Calculated properties

Crystal & Space group & System & Method & Remark & Result & measured \\
\hline
monoclinic InNbO4 & - & Al_{In}, 12.5% Al substitution & DD-RSH-CAM & - & theoretical largest energy gap near the Fermi level 6.002 eV; theoretical energy gap between occupied and unoccupied states 6.002 eV & - \\
Ba2CuO2ClBr & Fmm2 & - & r²SCAN & - & unit-cell parameter a 5.809 Å; lattice constant b 5.811 Å; lattice parameter c 17.50 Å; volumetric mass density 5.461 g/cm³; average nearest-neighbour interatomic distance 2.563 Å; mean interatomic distance between chlorine and its 5 nearest neighbouring atoms 3.106 Å & - \\
MgLa2GeO6 & R-3 & Cr substituting for Ge, 1 in 4 & r²SCAN+rVV10 & - & energy of substitution -0.45 eV & - \\
LaBiIn2O6 & Pmn21 & - & revTPSS & doubtful: it includes the strain energy of another functional's geometry & mixing energy relative to LaInO3 and BiInO3 in the Pnma structure 2.948 meV per atom & - \\
RbO2(010) surface & C2/c & film 4.5 angstroms in thickness & PET-OMAD-S (machine-learned potential) & - & γ_surf 0.23 J/m^2 & - \\
CoAlF6 & R-3 & - & r²SCAN+rVV10 & - & density of electronic states g(E) within roughly 0.2 eV on either side of the Fermi level 0.649 states/eV per atom; spin polarisation in the vicinity of the Fermi level -100 %; maximum atom-resolved spin moment 3.231 μB & - \\
IrAg2Zn5 & C2/m & neutral Zn_{Ag}, 32-atom simulation cell & GGA-PBEsol & - & density of electronic states g(E) within roughly 0.4 eV on either side of the Fermi level 0.286 states/eV per atom & - \\
CsUTiTe5 & Pmma & neutral H interstitial, 32-atom cell & GGA-PBEsol & - & maximum host-atom displacement 0.267 Å & - \\
ZrS2 & Fd-3m & - & HSE & - & unit-cell parameter a 10.45 Å; volumetric mass density 3.617 g/cm³; average nearest-neighbour interatomic distance 2.564 Å; shortest nearest-neighbor distance 2.564 Å & ZrS2 (P-3m1): density 3.78 g/cm³ \\
TaW6(10-10) surface & R-3 & film 6.8 angstroms in thickness & r²SCAN+D3(BJ) & - & density of electronic states g(E) within roughly 0.2 eV on either side of the Fermi level 0.812 states/eV per atom & - \\
Cu2ZnGeTe4 & I-42m & Sn_{Zn}, 1 of 4 replaced & r²SCAN-L & doubtful: it includes the strain energy of another functional's geometry & energy of substitution 1.35 eV & - \\
La3CrAlS7 & P63 & neutral V_{S} (site 2 of 3), 24-atom simulation cell & GGA-PBEsol & - & theoretical energy gap between occupied and unoccupied states 0.000 eV & - \\
TiMoAl2 & Imm2 & (010) surface, 12.6 Å film & DFT-LDA & - & E_vac − E_F 4.52 eV & - \\
LiZrRhPb & F-43m & - & GGA-PBEsol & without LO-TO splitting & highest optical phonon frequency at Γ 370 cm^-1 & - \\
AgAl6 & R-3m & neutral Al_{i}, 28-atom simulation cell & MS0 & - & density of electronic states g(E) within roughly 0.4 eV on either side of the Fermi level 0.318 states/eV per atom & - \\
YScAu2Ga2(11-20) surface & P-3m1 & film 8.8 angstroms in thickness & HISS & - & density of electronic states g(E) within roughly 0.2 eV on either side of the Fermi level 0.344 states/eV per atom & - \\
Y2ScGaC2O2 & P2/m & - & SevenNet-0 (machine-learned potential) & - & polycrystalline shear wave velocity 3.404 km/s; Debye characteristic temperature from elastic data 459.1 K & - \\
Ba2ThAg2Se5 & C2/m & - & r²SCAN & - & unit-cell parameter a 14.48 Å; lattice constant b 4.409 Å; lattice parameter c 10.35 Å & - \\
La6Ni6Au6Sn11Sb & Cmm2 & - & r²SCAN+SOC & - & density of electronic states g(E) within roughly 0.4 eV on either side of the Fermi level 0.393 states/eV per atom & - \\
rock-salt CdSe & - & Pt_{Cd}, 1 of 27 replaced & PET-OMat-S (machine-learned potential) & - & energy of substitution 0.89 eV & - \\
hexagonal MgB2 & - & Bi_{Mg}, 1 of 8 replaced & HSE12s & - & density of electronic states g(E) within roughly 0.4 eV on either side of the Fermi level 0.170 states/eV per atom & - \\
AuPSe4 & P-1 & Te_{Se} (site 3 of 4), 1 of 24 replaced & HSE06+D3(BJ) & - & energy of substitution 0.38 eV & - \\
Heusler LiIrGa2 & - & Sn_{Ga}, 1 of 16 replaced & r²SCAN & - & density of electronic states g(E) within roughly 0.4 eV on either side of the Fermi level 0.394 states/eV per atom & - \\
Sb4Te3 & R-3m & Al substituting for Sb (6-fold site), 1 in 16 & r²SCAN & - & unit-cell parameter a 4.279 Å; lattice parameter c 43.60 Å; ⟨d⟩ from the doped site to its 6 NNs 2.878 Å; change in average atomic volume -0.851 % & - \\
ordered Rb0.8K0.2H(11-20) surface & R-3m & film 6.2 angstroms in thickness & HISS & - & theoretical band gap E_g 3.29 eV & - \\
Ga3BN3P & P3m1 & (11-20) surface, 4.8 Å film & vdW-DF2 & - & EA 4.83 eV & - \\
Zr3Fe2Cu & P4/mmm & - & EAM (force field) & - & polycrystalline shear modulus in the Voigt-Reuss-Hill approximation 50.61 GPa; modulus of elasticity (Hill average) 134.6 GPa; elastic constant C11 162.4 GPa; elastic constant C12 116.2 GPa; elastic constant C13 115.8 GPa; elastic constant C33 168.3 GPa & - \\
Rb3Tl3Cl2Br4 & Cm & - & r²SCAN & - & formation energy from the elements -1.61 eV per atom & - \\
Ba2In2O5 & C2/c & Ge substituting for In, 1 in 8 & HSE & - & energy of substitution 0.02 eV & - \\
LaIr2B2N & I4/mmm & Pb substituting for Ir, 1 in 10 & PET-OMat-S (machine-learned potential) & - & energy of substitution 4.18 eV & - \\
Sc2SiS & - & (11-20)-cut slab, approximately 7 Å thick, {110} in cubic notation, with indium replacing the outermost scandium & HSE & doubtful & density of electronic states g(E) within roughly 0.2 eV on either side of the Fermi level 0.147 states/eV per atom & - \\
Y4Ga2N(001) surface & I4/mmm & film 14.8 angstroms in thickness & DFT-LDA & doubtful: it includes the strain energy of another functional's geometry & γ_surf 0.82 J/m^2 & - \\